{"formula": "a free-standing (100) film of 6 cation layers cut from β (C2/m) Ga2O3", "case": "indexed on a 12.2 × 3.0 × 5.8 Å cell, 2×1 cell, bare, doped with 1 Si for Ga and 1 N for O per 35 Å² cell, dopants in the second cation layer", "xc": "one-shot HSE06 on r2SCAN+rVV10 orbitals and geometries", "remark": "not checked against measurements", "solution energy (taking up α-cristobalite and NH3 and giving off β-Ga2O3 and H2O) [eV per Si]": 2.016}
{"formula": "6-cation-layer rutile (P42/mnm) TiO₂(110) slab in vacuum", "case": "unpassivated slab, 2×1 in-plane supercell, 1 Si in place of Ti per 38 Å², dopants in the second cation plane", "xc": "LDA on r2SCAN+rVV10 geometries", "remark": "not checked against measurements", "solution energy (taking up α-cristobalite and giving off rutile TiO2) [eV per Si]": 0.727, "change on doping in the vacuum-level step (face near the dopants minus far face) [eV]": 0.09}